Calculated properties

According to rev-vdW-DF2, tetragonal cadmium lead oxide CdPbO2 (space group P4mm) (1.5 GPa) has a lattice constant a of 4.251 Å, a lattice constant c of 3.750 Å, a density of 8.615 g/cm³, a mean distance to the nearest neighbour of 2.263 Å, a shortest distance from Cd to its first shell of neighbours of 2.215 Å and a longest distance from Cd to its first shell of neighbours of 2.215 Å.
At the PBE+U level, orthorhombic silver nickel hafnium oxide AgNiHfO4 (space group Imma) shows a lattice constant a of 6.255 Å, a lattice constant b of 6.520 Å and a lattice constant c of 8.804 Å.
In the lab, unstrained MnS2 (pyrite, Pa-3) shows a density of 3.4816 g/cm³ (301 K, X-ray diffraction). According to DFT-PBEsol, MnS2 (space group Pnnm) (-0.75% uniaxial strain along [100]) has a lattice constant a of 4.591 Å, a lattice constant b of 5.483 Å, a lattice constant c of 3.198 Å, a density of 4.911 g/cm³, a mean distance to the nearest neighbour of 2.206 Å and a shortest distance from S to its first shell of neighbours of 2.205 Å.
According to DFT-PBEsol, ZrTa7C8 (space group I4/mmm) (+1.2% biaxial strain in the (001) plane) has a lattice constant a of 4.526 Å, a lattice constant c of 17.77 Å, a density of 13.27 g/cm³, a mean distance to the nearest neighbour of 2.212 Å, a shortest distance from Ta to its first shell of neighbours of 2.192 Å and a longest distance from Ta to its first shell of neighbours of 2.263 Å.
At the DFT-PBE level, monoclinic Si8C7Ge (space group Pm) (ε_biax = -0.5% in the (001) plane) shows a lattice constant a of 5.547 Å, a lattice constant b of 3.137 Å, a lattice constant c of 10.61 Å, a density of 3.429 g/cm³, a mean distance to the nearest neighbour of 1.923 Å and a shortest distance from Ge to its first shell of neighbours of 2.206 Å.
According to DFT-PBEsol, orthorhombic NbPF (space group Cmmm) has a lattice constant a of 7.689 Å, a lattice constant b of 9.213 Å, a lattice constant c of 2.700 Å, a density of 4.962 g/cm³ and a mean distance to the nearest neighbour of 2.271 Å.
According to DFT-PBE, tetragonal vanadium cobalt arsenide V5Co4As4 (space group I4/m) has a lattice constant a of 9.713 Å and a lattice constant c of 3.600 Å.
At the PBE+D3(BJ) level, rhombohedral AsSbSTe2 (space group R3m) (3 GPa) shows a lattice constant a of 3.960 Å, a lattice constant c of 27.57 Å, a density of 6.439 g/cm³, a mean distance to the nearest neighbour of 2.795 Å, a shortest distance from Sb to its first shell of neighbours of 2.808 Å and a longest distance from Sb to its first shell of neighbours of 2.932 Å.
In experiments on ScHO2 (orthorhombic, Cmcm), the density is 3020 kg/m³, or 3.02 g/cm³. At the r²SCAN+D3(BJ) level, ScHO2 (space group Cmc21) shows a lattice constant a of 3.249 Å, a lattice constant b of 12.78 Å, a lattice constant c of 4.033 Å, a density of 3.093 g/cm³, a mean distance to the nearest neighbour of 1.536 Å and a shortest distance from Sc to its first shell of neighbours of 2.075 Å.
Measurements on NbC (cubic, Fm-3m) at ambient pressure find a density of 7.82 g/cm³ (theoretical (fully dense)). Measurements on NbC (fcc, Fm-3m) at ambient pressure find a = 4.458 Å. At the DFT-PBEsol level, rock-salt NbC (space group Fm-3m) (at 3 GPa) shows a lattice constant a of 4.430 Å, a density of 8.018 g/cm³, a mean distance to the nearest neighbour of 2.215 Å, a shortest distance from C to its first shell of neighbours of 2.215 Å, a longest distance from C to its first shell of neighbours of 2.215 Å and a change in volume of -0.902 %.
According to DFT (LDA), rhombohedral VTiCN (space group R3m) (uniaxially strained by -1% along [0001]) has a lattice constant a of 2.933 Å, a lattice constant c of 14.25 Å, a density of 5.859 g/cm³, a mean distance to the nearest neighbour of 2.055 Å, a shortest distance from C to its first shell of neighbours of 2.034 Å and a longest distance from C to its first shell of neighbours of 2.083 Å.
In the lab, CsCl (Fm-3m) shows a = 7.11 Å (β (rock salt), above 730 K) and a density of 3.23 g/cm³ (halite type, high-temperature phase). At the DFT-PBEsol level, rock-salt CsCl (space group Fm-3m) shows a lattice constant a of 6.886 Å, a density of 3.425 g/cm³, a mean distance to the nearest neighbour of 3.443 Å and a shortest distance from Cs to another atom of 3.443 Å.